Simulation summary

We ran r2SCAN+U+rVV10 on CdMnI4 (C2/m) and found that its electron affinity (EA) of a single layer is 3.91 eV, its out-of-plane distance between a layer's outermost nuclei is 3.41 Å, its layer strain upon isolation from the bulk is 0.0 %, its basal spacing of the crystal is 6.87 Å and its nearest atom-pair distance across the interlayer gap is 4.20 Å.
When the Mg–Sr antisite pair in SrMg2N2 (P-3m1) (charge: 0) is calculated with r2SCAN, the formation energy of a pair of neighbouring anti-site defects is 2.75 eV.
We ran HSE06 on nitrogen replacing oxygen in cubic scandia (remark: further charges may be stable) and found that its triple donor level (3+/2+) above E_v is 1.04 eV, its triple donor level (3+/2+) below E_c is 4.68 eV, its double donor level (2+/+) above E_v is 1.81 eV, its double donor level (2+/+) below E_c is 3.90 eV, its donor level (+/0) above E_v is 1.86 eV and its donor level (+/0) below E_c is 3.85 eV.
We ran r2SCAN on the (100) facet of CaCN2 (calcium cyanamide) (Pnma) (N termination above Ca) and found that its surface energy per unit area is 0.53 J/m^2.
We ran r2SCAN with HSE06 band edges on a vacant zinc site in ZnInGaO4 (indium gallium zinc oxide) (Cmcm) and found that its unpaired electron count at charge +2 is 2, its unpaired electron count at charge 0 is 2, its unpaired electron count at charge -1 is 1 and its unpaired electron count at charge -2 is 0.00.
When a random alloy of Hf0.37Zr0.63Se2 (P-3m1) is calculated with HSE06, the calculated E_gap is 1.02 eV.
We ran r2SCAN with HSE06 band edges on interstitial Sb in Na3SbO3 (I-43m) (remark: further charges may be stable) and found that its unpaired electron count at charge +3 is 0.00, its unpaired electron count at charge +1 is 0.00, its unpaired electron count at charge 0 is 1 and its unpaired electron count at charge -1 is 0.00.
When antisite dysprosium on the terbium sublattice in Cs3Tb2DyS6 (C2/m) is calculated with r2SCAN+rVV10 with HSE06 band edges (remark: 4f levels left out), the donor level (+/0) above E_v is 0.04 eV and the donor level (+/0) below E_c is 2.95 eV.
When the (103) surface of AgBS2 (I-42d) (ending in S over B, from the bulk band edges) is calculated with r2SCAN, the CBM depth below vacuum is 3.83 eV.
When the monoclinic Cr3Se4(100) surface (Cr termination above Se) is calculated with r2SCAN, the surface energy per unit area is 0.36 J/m^2.
We ran r2SCAN on lithium at an interstitial site next to nitrogen replacing oxygen in monoclinic hafnia (P21/c) (remark: N_O–Li_i(+5) may not be converged) and found that its metastable transition level (5+/4+) above E_v is 0.63 eV.
When the (100) surface of AuGeP (C2) (ending in P over Ge) is calculated with r2SCAN, the scalar surface stress ½ Tr f (positive if tensile) is 0.0 N/m.
When interstitial lanthanum (La_i) diffusion in diamond-cubic carbon (q = +3) is calculated with r2SCAN (remark: In r2SCAN, with 2 unpaired electrons, a form that isn't compact lies up to 1.6 eV below the one that the barrier counts from), the migration energy E_m for 3D transport is 3.01 eV.
When the (10-10) surface of SmAgSi (P-62m) (ending in half a plane of SmAgSi over Ag) is calculated with r2SCAN, the WF is 3.53 eV.
We ran HSE06 on the (011) surface of Ba2TiO4 (P21/c) (ending in O over O and Ba, from the bulk band edges) and found that its ionisation energy is 5.76 eV.
We ran r2SCAN+rVV10 with HSE06 band edges on P on Si's site in SiSeS (P21/c) and found that its unpaired electron count at charge +1 is 0.00, its unpaired electron count at charge 0 is 1 and its unpaired electron count at charge -1 is 0.00.